Calculated properties

| Compound | Symmetry | Functional | Result |
|---|---|---|---|
| SnInSr<sub>2</sub>O<sub>6</sub> | P2<sub>1</sub>/c, monoclinic | r²SCAN | average Bader volume of Sr 16.4 Å3; average Bader volume of In 11.1 Å3; average Bader volume of Sn 9.6 Å3; average Bader volume of O 14.1 Å3 |
| PaGa<sub>2</sub>KBr<sub>8</sub> | P2/m, monoclinic | r²SCAN+rVV10 | average Bader volume of K 21.8 Å3; average Bader volume of Ga 25.6 Å3; average Bader volume of Pa 19.1 Å3; average Bader volume of Br 41.7 Å3 |
| InCsBr<sub>3</sub> | P-1, triclinic | r²SCAN+rVV10 | average Bader volume of Cs 39.1 Å3; average Bader volume of In 23.6 Å3; average Bader volume of Br 41.7 Å3 |
| VKP<sub>4</sub>O<sub>12</sub> | C2/m, monoclinic | r²SCAN+U | average Bader volume of K 20.6 Å3; average Bader volume of V 7.9 Å3; average Bader volume of P 2.9 Å3; average Bader volume of O 16.6 Å3 |
| Sn<sub>2</sub>SrBa<sub>2</sub>As<sub>4</sub> | C2/m, monoclinic | r²SCAN+rVV10 | average Bader volume of Ba 30.0 Å3; average Bader volume of Sr 19.9 Å3; average Bader volume of Sn 25.9 Å3; average Bader volume of As 36.0 Å3 |
| RhTl<sub>2</sub>CsF<sub>6</sub> | P2<sub>1</sub>/c, monoclinic | r²SCAN | average Bader volume of Cs 35.0 Å3; average Bader volume of Tl 30.9 Å3; average Bader volume of Rh 12.0 Å3; average Bader volume of F 15.1 Å3 |
| Ag<sub>2</sub>NaICl<sub>8</sub> | P2/m, monoclinic | r²SCAN+rVV10 | average Bader volume of Na 10.1 Å3; average Bader volume of Ag 17.6 Å3; average Bader volume of I 26.6 Å3; average Bader volume of Cl 30.6 Å3 |
| Ni<sub>4</sub>YP<sub>3</sub> | P4/mmm, tetragonal | r²SCAN | average Bader volume of Y 13.6 Å3; average Bader volume of Ni 11.2 Å3; average Bader volume of P 15.4 Å3 |
| Al<sub>9</sub>Co<sub>3</sub>Sc<sub>2</sub> | Cmcm, orthorhombic | r²SCAN | average Bader volume of Sc 11.5 Å3; average Bader volume of Co 29.1 Å3; average Bader volume of Al 10.5 Å3 |
| L12 GaFe<sub>3</sub> | - | r²SCAN | average Bader volume of Fe 11.8 Å3; average Bader volume of Ga 13.0 Å3 |
| ZnAg<sub>3</sub>Mg<sub>6</sub> | P2<sub>1</sub>/m, monoclinic | r²SCAN | average Bader volume of Mg 7.4 Å3; average Bader volume of Ag 35.3 Å3; average Bader volume of Zn 35.4 Å3 |
| AlCuY<sub>4</sub> | C2/c, monoclinic | r²SCAN | average Bader volume of Y 22.9 Å3; average Bader volume of Cu 29.8 Å3; average Bader volume of Al 42.1 Å3 |
| SnHfSb | P4/nmm, tetragonal | r²SCAN | average Bader volume of Hf 16.1 Å3; average Bader volume of Sn 24.5 Å3; average Bader volume of Sb 30.1 Å3 |
| TlInO3 | R-3 | r²SCAN | average Bader volume of Tl 16.1 Å3; average Bader volume of In 12.1 Å3; average Bader volume of O 13.2 Å3 |
| Sc<sub>5</sub>NaTe<sub>8</sub> | C2/m, monoclinic | r²SCAN+rVV10 | average Bader volume of Na 14.0 Å3; average Bader volume of Sc 11.8 Å3; average Bader volume of Te 44.9 Å3 |
| BaCu2GeS4 | P3121 | r²SCAN | average Bader volume of Ba 25.4 Å3; average Bader volume of Cu 15.1 Å3; average Bader volume of Ge 13.3 Å3; average Bader volume of S 26.0 Å3 |
| Cs4FeO3 | P-1 | r²SCAN+U+rVV10 | average Bader volume of Cs 34.1 Å3; average Bader volume of Fe 16.1 Å3; average Bader volume of O 18.1 Å3 |
| FeMn<sub>2</sub>Ge | P4/mmm, tetragonal | r²SCAN | average Bader volume of Mn 11.7 Å3; average Bader volume of Fe 12.6 Å3; average Bader volume of Ge 16.6 Å3 |
| Ga<sub>2</sub>AgCa<sub>2</sub> | C2/m, monoclinic | r²SCAN | average Bader volume of Ca 15.5 Å3; average Bader volume of Ag 27.2 Å3; average Bader volume of Ga 30.1 Å3 |
| AuZn3 | Pmmn | r²SCAN | average Bader volume of Au 20.9 Å3; average Bader volume of Zn 12.8 Å3 |
| Nb2Pd | P4/nmm | r²SCAN | average Bader volume of Nb 16.6 Å3; average Bader volume of Pd 17.9 Å3 |
| HgSb4S8 | C2/c | r²SCAN+rVV10 | average Bader volume of Hg 25.5 Å3; average Bader volume of Sb 21.3 Å3; average Bader volume of S 25.3 Å3 |
| CuPd<sub>3</sub>Cr | C2/c, monoclinic | r²SCAN | average Bader volume of Cr 10.7 Å3; average Bader volume of Pd 16.2 Å3; average Bader volume of Cu 11.7 Å3 |
| VInCaCl<sub>6</sub> | P312, trigonal | r²SCAN+U+rVV10 | average Bader volume of Ca 13.2 Å3; average Bader volume of In 30.8 Å3; average Bader volume of V 9.4 Å3; average Bader volume of Cl 32.7 Å3 |